- ZrPt3 on AlN(0001): r²SCAN interface energy E_int 2.00 J/m²
- film of Ca2N on GaN(000-1): r²SCAN interface energy E_int 0.85 J/m²
- ScIr on c-BN(001): r²SCAN interface energy E_int 3.11 J/m²
- film of MgAg on 6H-SiC(000-1): r²SCAN interface energy E_int 2.06 J/m²
- film of TiZn2 on β-Ga2O3(-201): r²SCAN interface energy E_int -2.14 J/m²
- PdGe on 3C-SiC(110): r²SCAN interface energy E_int 2.15 J/m²
- Ir2Si on Si(110), with segregated B: r²SCAN interface energy E_int -0.26 J/m²
- PdIn on BAs(001): r²SCAN interface energy E_int 0.29 J/m²
- film of TaPd2 on InGaAs2(110): r²SCAN interface energy E_int 0.58 J/m²
- film of AuGa on β-Ga2O3(001): r²SCAN interface energy E_int 1.10 J/m²
- Mg on ZnO(000-1): r²SCAN interface energy E_int -7.64 J/m²
- film of Pd5B2 on ZnO(10-10): r²SCAN interface energy E_int 0.98 J/m²
- film of PtSi on 4H-SiC(000-1): r²SCAN interface energy E_int 1.29 J/m²
- NbCr2 on Cd2SeTe(001): r²SCAN interface energy E_int 0.64 J/m²
- LaPd3 on 6H-SiC(000-1): r²SCAN interface energy E_int 1.25 J/m²
- Nb3Pt on 6H-SiC(0001): r²SCAN interface energy E_int 1.56 J/m²
- film of Nb3Rh on c-BN(110): r²SCAN interface energy E_int 3.80 J/m²
- film of Hf3Rh5 on 4H-SiC(000-1): r²SCAN interface energy E_int 1.39 J/m²
- TiSi on Si(001), with segregated Ba: r²SCAN interface energy E_int 1.43 J/m²
- Al on GaSb(110): r²SCAN interface energy E_int 0.91 J/m²
- film of CuS2 on 4H-SiC(000-1): r²SCAN interface energy E_int 0.86 J/m²
- film of Mo on 4H-SiC(0001): r²SCAN interface energy E_int 1.85 J/m²
- film of NiSi2 on Si(110), with F segregation: r²SCAN interface energy E_int -0.13 J/m²
- Rh3Te2 on Si(110): r²SCAN interface energy E_int -0.69 J/m²